| compound | symmetry | system | functional | result |
|---|---|---|---|---|
| Ge5Si | P2/m, No. 10 | - | SevenNet-l3i5 (machine-learned potential) | E_f 0.00 eV atom⁻¹ |
| Rb3NbO8 | I-42m | -0.5% biaxial strain in the (100) plane | PBE | calculated E_gap 2.84 eV |
| CNb2Si | R-3m, No. 166 | at 10 gigapascals | r2SCAN | atomic volume 13.5 Å3/atom |
| B2 RuSi | - | - | SevenNet-l3i5 (machine-learned potential) | vL (polycrystal) 6.650 km/s; transverse wave speed cT in a polycrystalline solid 2.906 km/s; θD^el 418.7 K |